DFT-r2SCAN run on Ti2SnO6 (space group P4_2/mnm, tetragonal), neutral O vacancy (V_O), in the oxygen-rich limit finished: E_form = 4.12 eV
DFT-r2SCAN run on V4GaC2 (space group Cmcm), neutral C vacancy, C-rich finished: E_form = 2.15 eV
DFT-r2SCAN run on Ag2HgGeSeS3 (space group Cm, monoclinic), neutral Ag vacancy (V_Ag), in the silver-rich limit finished: E_form = 0.67 eV
DFT-r2SCAN run on ZrNb3N4 (space group P-6m2, hexagonal), neutral N vacancy (V_N), in the nitrogen-rich limit finished: E_form = 4.14 eV
r²SCAN+rVV10 run on Rb4AuI3 (space group Cmmm, orthorhombic), neutral I vacancy (V_I), in the iodine-rich limit finished: E_form = 3.65 eV
DFT-r2SCAN run on Mg3Au2In (space group Pmc2_1, orthorhombic), neutral Mg vacancy (V_Mg), in the magnesium-rich limit finished: E_form = 0.87 eV
DFT-r2SCAN run on Fe2Co13 (space group P-1, triclinic), neutral Co vacancy (V_Co), in the cobalt-rich limit finished: E_form = 1.71 eV
DFT-r2SCAN run on Ca3Au2Bi2 (space group Cmmm), neutral Bi vacancy, Bi-rich finished: E_form = 1.32 eV
DFT-r2SCAN run on Pd7InSi2 (space group I4/mmm, tetragonal), neutral Si vacancy (V_Si), in the silicon-rich limit finished: E_form = 2.63 eV
r²SCAN+rVV10 run on Mo3S3I (space group R-3, rhombohedral), neutral Mo vacancy (V_Mo), in the molybdenum-rich limit finished: E_form = 2.35 eV
r²SCAN+rVV10 run on MgMnTe2 (space group R3m), neutral Te vacancy, Te-rich finished: E_form = 3.80 eV
DFT-r2SCAN run on NdNiSi2 (space group Cmcm, orthorhombic), neutral Ni vacancy (V_Ni), in the nickel-rich limit finished: E_form = 2.17 eV
DFT-r2SCAN run on BaGd2CuO5 (space group Pnma), neutral Gd vacancy, Gd-rich finished: E_form = 10.44 eV
HSE06+D3 run on PbS (space group Cmcm, orthorhombic), neutral S vacancy (V_S), in the sulfur-rich limit finished: E_form = 2.45 eV
DFT-r2SCAN run on Na3Ba3Au2 (space group P-62m, hexagonal), neutral Na vacancy (V_Na), in the sodium-rich limit finished: E_form = 0.16 eV
DFT-r2SCAN run on Gd3Si2O8Br (space group Pnma, orthorhombic), neutral Si vacancy (V_Si), in the silicon-rich limit finished: E_form = 12.39 eV